First-principles data

BaAg₅(112̄1) (P6/mmm)/Cu(110) (Fm3̄m) stack, coincidence cell 4 / r²SCAN+rVV10 / work per unit area to separate the interface into two free surfaces 2.10 J/m2 / shortest nearest-neighbor distance across the interface 2.46 Å / work function of BaAg₅ minus that of Cu -1.22 eV
ErAs(100) (Fm3̄m)/ScVO₄(110) (I4₁/amd) stack / r²SCAN+rVV10 (remark: this method failed a lab check: work of separation) / work per unit area to separate the interface into two free surfaces 0.866 J/m2
Dy₂O₃(110) (Ia3̄)/GeTe(112̄0) (R3m) stack / r²SCAN+rVV10 / work per unit area to separate the interface into two free surfaces 0.842 J/m2 / shortest nearest-neighbor distance across the interface 1.85 Å / interface dipole (ID) -1.69 eV
YB₁₂(110) (Fm3̄m)/Al(110) (Fm3̄m) stack / r²SCAN+rVV10 / work per unit area to separate the interface into two free surfaces 2.50 J/m2 / shortest nearest-neighbor distance across the interface 2.10 Å / work function of YB₁₂ minus that of Al -0.663 eV
VN(100) (Fm3̄m)/PtSb(101̄0) (P6₃/mmc) stack / r²SCAN+rVV10 / work per unit area to separate the interface into two free surfaces 0.869 J/m2 / shortest nearest-neighbor distance across the interface 2.66 Å / work function of VN minus that of PtSb -0.983 eV
YZn(110) (Pm3̄m)/TiSb₂(110) (I4/mcm) stack / r²SCAN+rVV10 / work per unit area to separate the interface into two free surfaces 2.31 J/m2 / shortest nearest-neighbor distance across the interface 2.58 Å / work function of YZn minus that of TiSb₂ -1.02 eV
Tl(0001) (P6₃/mmc)/LaRh₂(111) (Fd3̄m) stack / r²SCAN+rVV10 / work per unit area to separate the interface into two free surfaces 2.07 J/m2 / shortest nearest-neighbor distance across the interface 2.66 Å / work function of Tl minus that of LaRh₂ 0.584 eV
In(110) (I4/mmm)/NiSi(001) (Pnma) stack, coincidence cell 3 / r²SCAN+rVV10 / work per unit area to separate the interface into two free surfaces 1.95 J/m2 / shortest nearest-neighbor distance across the interface 2.71 Å / work function of In minus that of NiSi -0.489 eV
LaN(100) (Fm3̄m)/CaP(101̄0) (P6̄2m) stack / r²SCAN+rVV10 / work per unit area to separate the interface into two free surfaces 0.958 J/m2 / shortest nearest-neighbor distance across the interface 2.61 Å / interface dipole (ID) -0.593 eV
K₂S₃(110) (Cmc2₁)/InN(0001)A (P6₃mc) stack / r²SCAN+rVV10 / work per unit area to separate the interface into two free surfaces 0.791 J/m2 / shortest nearest-neighbor distance across the interface 1.59 Å / interface dipole (ID) -1.31 eV
SrNb₂O₆(010) (P2₁/c)/Bi₂Sn₂O₇(110) (Fd3̄m) stack / r²SCAN+rVV10 / work per unit area to separate the interface into two free surfaces 1.00 J/m2 / shortest nearest-neighbor distance across the interface 2.03 Å / interface dipole (ID) -0.0499 eV
CuTe(001) (Pmmn)/NiSi(111) (Pnma) stack / r²SCAN+rVV10 / work per unit area to separate the interface into two free surfaces 1.20 J/m2 / shortest nearest-neighbor distance across the interface 2.47 Å / work function of CuTe minus that of NiSi 0.171 eV
CaCN₂(011̄2) (R3̄m)/CuGaS₂(110) (I4̄2d) stack / r²SCAN+rVV10 / work per unit area to separate the interface into two free surfaces 1.02 J/m2 / shortest nearest-neighbor distance across the interface 2.06 Å / interface dipole (ID) -2.06 eV
MoB₂(011̄2) (R3̄m)/MgO(100) (Fm3̄m) stack / r²SCAN+rVV10 (remark: this method failed a lab check: work of separation) / work per unit area to separate the interface into two free surfaces 1.39 J/m2
YB₆(110) (Pm3̄m)/Au(110) (Fm3̄m) stack, coincidence cell 2 / r²SCAN+rVV10 / work per unit area to separate the interface into two free surfaces 2.81 J/m2 / shortest nearest-neighbor distance across the interface 2.30 Å / work function of YB₆ minus that of Au -1.36 eV
BaF₂(111) (Fm3̄m)/Li₃P(0001) (P6₃/mmc) stack, coincidence cell 2 / r²SCAN+rVV10 / work per unit area to separate the interface into two free surfaces 0.940 J/m2 / shortest nearest-neighbor distance across the interface 1.80 Å / interface dipole (ID) -0.0101 eV
Fm-3m Pd(111) on Pm-3m NdHg(111) / r²SCAN+rVV10 / work per unit area to separate the interface into two free surfaces 3.59 J/m2 / shortest nearest-neighbor distance across the interface 2.72 Å / work function of Pd minus that of NdHg 2.73 eV
Pnma LaYO3(100) on Fd-3m ZnGa2O4(110) / r²SCAN+rVV10 / work per unit area to separate the interface into two free surfaces 2.45 J/m2 / shortest nearest-neighbor distance across the interface 1.86 Å / interface dipole (ID) -2.07 eV
K₂S(111) (Fm3̄m)/FeAs₂(010) (Pnnm) stack / r²SCAN+rVV10 / work per unit area to separate the interface into two free surfaces 0.296 J/m2 / shortest nearest-neighbor distance across the interface 3.37 Å / interface dipole (ID) -1.98 eV
CoSi₂(111) (Fm3̄m)/ScPt₃(111) (Pm3̄m) stack / r²SCAN+rVV10 / work per unit area to separate the interface into two free surfaces 3.66 J/m2 / shortest nearest-neighbor distance across the interface 2.27 Å / work function of CoSi₂ minus that of ScPt₃ 0.297 eV
P4/mbm Nb3B2(100) on P21/c La2SiO5(100), fit 2 / r²SCAN+rVV10 (remark: this method failed a lab check: work of separation) / work per unit area to separate the interface into two free surfaces 1.56 J/m2
RbNdSe₂(0001) (R3̄m)/RbTbSe₂(0001) (R3̄m) stack, coincidence cell 3 / r²SCAN+rVV10 / work per unit area to separate the interface into two free surfaces 1.18 J/m2 / shortest nearest-neighbor distance across the interface 3.40 Å / interface dipole (ID) -0.0417 eV
Tl(0001)/wolframite-structured ZnWO₄(010) stack / r²SCAN+rVV10 (remark: this method failed a lab check: a work of adhesion's change between two substrates) / reversible work per unit area to separate the interface into two free surfaces 0.490 J/m2 / work of adhesion (capped at twice the metal surface energy) 0.486 J/m2 / Young's contact angle 87.9 degrees
Fm-3m Pd(100) on I4/mcm W2B(001) / r²SCAN+rVV10 / work per unit area to separate the interface into two free surfaces 5.89 J/m2 / shortest nearest-neighbor distance across the interface 2.59 Å / work function of Pd minus that of W₂B -0.000470 eV
P42/mnm TiO2(101) on Ima2 Ca2Al2O5(010) / r²SCAN+rVV10 / work per unit area to separate the interface into two free surfaces 2.05 J/m2 / shortest nearest-neighbor distance across the interface 1.73 Å / interface dipole (ID) -0.360 eV
NbIr(100) (P4/mmm)/La₂O₃(0001) (P3̄m1) stack, coincidence cell 3 / r²SCAN+rVV10 (remark: this method failed a lab check: work of separation) / work per unit area to separate the interface into two free surfaces 1.69 J/m2
Al(110) (Fm3̄m)/RhTe(101̄0) (P6₃/mmc) stack / r²SCAN+rVV10 / work per unit area to separate the interface into two free surfaces 1.67 J/m2 / shortest nearest-neighbor distance across the interface 2.45 Å / work function of Al minus that of RhTe -0.548 eV
Ag(110) (Fm3̄m)/YScO₃(001) (Pnma) stack / r²SCAN+rVV10 (remark: this method failed a lab check: work of separation) / work per unit area to separate the interface into two free surfaces 1.02 J/m2
Al(111) (Fm3̄m)/CaWO₄(101) (I4₁/a) stack / r²SCAN+rVV10 (remark: this method failed a lab check: work of separation) / work per unit area to separate the interface into two free surfaces 0.605 J/m2
Tm₂O₂S(0001) (P3̄m1)/Cs₂PtCl₆(111) (Fm3̄m) stack / r²SCAN+rVV10 / work per unit area to separate the interface into two free surfaces 0.391 J/m2 / shortest nearest-neighbor distance across the interface 3.20 Å / interface dipole (ID) 0.825 eV
HfZrO₄(101) (P1̄) [baddeleyite (-101)]/AuBr(001) (P4₂/ncm) stack / r²SCAN+rVV10 / work per unit area to separate the interface into two free surfaces 0.319 J/m2 / shortest nearest-neighbor distance across the interface 2.96 Å / interface dipole (ID) 0.441 eV
Xe(110) (Fm3̄m)/Ba₂ZnN₂(110) (I4/mmm) stack / r²SCAN+rVV10 / work per unit area to separate the interface into two free surfaces 0.153 J/m2 / shortest nearest-neighbor distance across the interface 3.90 Å / interface dipole (ID) -0.146 eV